W3Te2Se4 [P-6m2], holes
functional: r2SCAN+SOC
remark: The undoped crystal's own electrons and holes change the coefficient by 10 μV/K or more up to 10¹⁸ per cm³ at 600 K and up to 10¹⁹ at 900 K, and the second set's often at heavier doping and lower temperature too. Those values, of which some even have their sign reversed, hang on the gap, and on giving electrons and holes the same relaxation time. r2SCAN usually makes a gap too narrow. HSE06 gives these bands a gap of 0.77 eV
Seebeck coefficient at 900 K and a carrier concentration of 1e+18 cm⁻³: -178 μV K⁻¹
Seebeck coefficient at 900 K and a carrier concentration of 1e+19 cm⁻³: 135 μV K⁻¹
Seebeck coefficient at 900 K and a carrier concentration of 1e+20 cm⁻³: 215 μV K⁻¹
Seebeck coefficient at 900 K and a carrier concentration of 1e+21 cm⁻³: 131 μV K⁻¹